| Formula | Symmetry | Case | Functional | Remark | Result |
|---|---|---|---|---|---|
| monoclinic zirconium(IV) oxide | P2_1/c | Pd replacing Zr (Pd_Zr), net spin 1 μB at charge +1 and 0 μB at charge 0 | HISS + one-dimensional multiphonon theory with HSE06 coupling | the same atoms are lower as another defect; the host also self-traps holes; such values missed their lab check badly, and real capture can be far faster | direct multiphonon capture cross-section at 300 K (hole capture at charge 0) 8.3e-15 cm² |
| diamond cubic elemental silicon | Fd-3m | C in an interstitial position complexed with substitutional N (C_i–N_Si), net spin 0 μB at charge +1 and 1 μB at charge 0 | DD-r2SCAN + one-dimensional multiphonon theory with HSE06 coupling | the carrier changes its orbital on the way; such values missed their lab check badly, and real capture can be far faster | direct multiphonon capture cross-section at 300 K (hole capture at charge 0) 2.7e-15 cm² |
| anatase (titanium(IV) oxide) | - | N replacing O (N_O), net spin 2 μB at charge +3 and 1 μB at charge +2, in a metastable form at charge +2 | HSE06 + one-dimensional multiphonon theory | one charge is never the lowest (negative U); from an extrapolated curve; such values missed their lab check badly, and real capture can be far faster | direct multiphonon capture cross-section at 300 K (electron capture at charge +3) 2.5e-14 cm²; direct multiphonon capture cross-section at 150 K (electron capture at charge +3) 5.1e-14 cm²; direct multiphonon capture cross-section at 450 K (electron capture at charge +3) 1.5e-14 cm²; direct multiphonon capture coefficient at 300 K (electron capture at charge +3) 3.1e-07 cm³/s; activation energy of the capture cross-section near 300 K (electron capture at charge +3) -0.03 eV |
| zinc-blende boron nitride | - | C replacing B (C_B), net spin 1 μB at charge 0 and 0 μB at charge -1 | r2SCAN + one-dimensional multiphonon theory with HSE06 coupling | one charge is never the lowest (negative U); from an extrapolated curve; other routes probably dominate; such values missed their lab check badly, and real capture can be far faster | direct multiphonon capture cross-section at 300 K (hole capture at charge -1) 2.3e-16 cm² |
| β-Ga2O3 | C2/m | Au on Ga's site, on the Ga site with 6 O neighbours at a mean 2.00 Å, net spin 0 μB at charge 0 and 1 μB at charge -1 | HISS + one-dimensional multiphonon theory with HSE06 coupling | the host also self-traps holes; from an extrapolated curve; other routes probably dominate; such values missed their lab check badly, and real capture can be far faster | direct multiphonon capture cross-section at 300 K (hole capture at charge -1) 3e-24 cm² |
| w-aluminium nitride | - | Cr replacing Al (Cr_Al), net spin 2 μB at charge +1 and 3 μB at charge 0 | r2SCAN + one-dimensional multiphonon theory with HSE06 coupling | from an extrapolated curve; other routes probably dominate; such values missed their lab check badly, and real capture can be far faster | direct multiphonon capture cross-section at 300 K (electron capture at charge +1) 6.7e-23 cm² |
| 3C-carborundum | - | Fe replacing Si (Fe_Si), net spin 4 μB at charge 0 and 5 μB at charge -1 | HSE06 + one-dimensional multiphonon theory | from an extrapolated curve; other routes probably dominate; such values missed their lab check badly, and real capture can be far faster | direct multiphonon capture cross-section at 300 K (hole capture at charge -1) 2.3e-16 cm²; direct multiphonon capture cross-section at 150 K (hole capture at charge -1) 3.6e-16 cm²; direct multiphonon capture cross-section at 450 K (hole capture at charge -1) 2.4e-16 cm²; direct multiphonon capture coefficient at 300 K (hole capture at charge -1) 2.1e-09 cm³/s; activation energy of the capture cross-section near 300 K (hole capture at charge -1) -0.01 eV |
| wurtzite zinc monoxide | P6_3mc | Au replacing Zn (Au_Zn), net spin 1 μB at charge 0 and 0 μB at charge -1 | DD-r2SCAN + one-dimensional multiphonon theory with HSE06 coupling | such values missed their lab check badly, and real capture can be far faster | direct multiphonon capture cross-section at 300 K (electron capture at charge 0) 6.8e-15 cm² |